First-principles data

According to HSE06, BeO<sub>2</sub> (beryllium peroxide) in Pa-3 has a calculated bandgap energy of 6.77 eV.
At the PBEsol level, Ru<sub>Co</sub> (next to 10 Co and 2 Pd) in Co<sub>8</sub>Pd in I4/mmm (1 in 24) (remark: doubtful) shows a total spin magnetic moment of the cell of 39.47 μB.
According to PBEsol, the Ga<sub>4</sub>In<sub>4</sub>Mg (001) surface in I4/mmm (4.7 Å film) has a γ<sub>surf</sub> of 0.55 J m⁻².
At the HSE06 level, neutral V<sub>Ge</sub> (next to 1 Ge, 1 Rh and 7 Y) in Ge<sub>3</sub>RhY<sub>3</sub> in P-1 (28-atom cell) shows a mean density of states in a window of roughly ±0.4 eV centred on E<sub>F</sub> of 0.483 states/eV per atom.
According to LDA, the Al<sub>4</sub>BaGa<sub>2</sub> (110) surface in Cmmm (8.6 Å film) has a γ<sub>surf</sub> of 0.83 J m⁻².
According to WC, a freestanding sheet of SiTeV in P4/nmm (3 layers) has a calculated bandgap energy of 0.00 eV.
At the PBEsol level, O<sub>6</sub>RuTeTl in P312 shows an elastic stiffness constant C<sub>13</sub> of 15.14 GPa, an elastic stiffness constant C<sub>33</sub> of 13.30 GPa, an elastic stiffness constant C<sub>44</sub> of 28.43 GPa, a highest spin magnetic moment among all atomic sites of 0.850 μB, a Poisson's ratio (Voigt–Reuss–Hill average) of 0.205 and a longitudinal acoustic velocity (polycrystalline average) of 3.448 km s⁻¹.
At the HSE06+D3(BJ) level, Te substituting for S (site 1 of 4) in 6R-TaS2 in R3m (1 in 16) (remark: doubtful: the cells may differ in a second way, such as a distortion that only some of them made, so their differences needn't come from the stated change) shows an energy of substitution of 1.26 eV.
According to optB86b-vdW, Ba<sub>Ca</sub> in CaN<sub>4</sub>Sr in C2 (25% Ba) has a mean density of states in a window of roughly ±0.4 eV centred on E<sub>F</sub> of 0.477 states/eV per atom.
According to PBEsol, Rb2ReFCl5 in I4mm has a highest spin magnetic moment among all atomic sites of 1.522 μB.
According to HSEsol, LaNi<sub>2</sub>PSn in P4/nmm has a calculated bandgap energy of 0.00 eV.
According to PBEsol, the Ge<sub>2</sub>LaPt<sub>2</sub>Sc (10-10) surface in P-3m1 (7.6 Å film) has a mean density of states in a window of roughly ±0.2 eV centred on E<sub>F</sub> of 0.700 states/eV per atom.
According to PET-OMat-S (machine-learned potential), Fe<sub>2</sub>MnNi in P-6m2 has an elastic stiffness constant C<sub>44</sub> of 91.11 GPa, a Poisson's ratio (Voigt–Reuss–Hill average) of 0.194, a longitudinal acoustic velocity (polycrystalline average) of 5.627 km s⁻¹, a transverse sound velocity v<sub>t</sub> of the polycrystalline aggregate of 3.467 km s⁻¹ and an elastic-constant Debye temperature T<sub>D</sub> of 519.9 K.
At the vdW-DF-cx level, Lu<sub>La</sub> in AlLa<sub>3</sub>S<sub>7</sub>Zn in P6<sub>3</sub> (1 in 12) (remark: doubtful: it includes the strain energy of another functional's geometry) shows an energy of substitution of 0.90 eV.
At the r²SCAN level, Nb<sub>Ta</sub> (site 4 of 4) in C<sub>3</sub>Cr<sub>2</sub>Ta<sub>4</sub> in P3m1 (1 in 16) shows an energy of substitution of 0.17 eV.
According to r²SCAN, Cs<sub>2</sub>I<sub>6</sub>KNa<sub>3</sub> in Cm has a hole effective mass (harmonic mean over directions) of 1.197 m₀ and an excess enthalpy over a mechanical mixture of P-3m1 CsK<sub>2</sub>I<sub>3</sub> and P-3m1 CsNa<sub>2</sub>I<sub>3</sub> of 6.287 meV/atom.
According to PBEsol, Si substituting for Sb in CsNaSb in I4/mmm (1 in 10) has an energy of substitution of 1.83 eV.
At the PBEsol level, CdCl<sub>8</sub>K<sub>2</sub>PdZn in Cm shows a calculated bandgap energy of 1.56 eV.
According to r²SCAN, Ge<sub>Ga</sub> (site 1 of 5) in Ba<sub>2</sub>CuGa<sub>7</sub> in Cmm2 (1 in 21) has a lattice constant a of 6.355 Å, a cell parameter along the b axis of 6.352 Å, a unit-cell edge length c of 10.80 Å, an average distance from the dopant site to its 5 nearest neighbors of 2.682 Å and a change in cell volume per atom of -0.074 %.
At the r²SCAN level, neutral V<sub>Ag</sub> in AgLaNiSi<sub>2</sub> in P4/nmm (30-atom cell) shows an average outward relaxation of the first-neighbor shell around the defect of 0.003 Å and a maximum change in position of a host atom of 0.051 Å.
At the PBEsol level, Au<sub>Ru</sub> (site 4 of 4) in Co<sub>9</sub>CuRu<sub>4</sub> in P3m1 (25% Au) shows a lattice constant a of 2.582 Å, a unit-cell edge length c of 28.44 Å, an average distance from the dopant site to its 12 nearest neighbors of 2.664 Å and a change in cell volume per atom of 2.993 %.
At the r²SCAN level, the N<sub>4</sub>ScZr<sub>4</sub> (001) surface in I4/m (6.8 Å film) shows a γ<sub>surf</sub> of 1.53 J m⁻².
At the HSE12 level, Hf2Ta3Ge4 in P21/c shows a mean density of states in a window of roughly ±0.4 eV centred on E<sub>F</sub> of 0.279 states/eV per atom.
According to r²SCAN, Sc<sub>Zr</sub> in Ge<sub>2</sub>N<sub>4</sub>Zr in Cc (1 in 4) has a total spin magnetic moment of the cell of 1 μB and a highest spin magnetic moment among all atomic sites of 0.542 μB.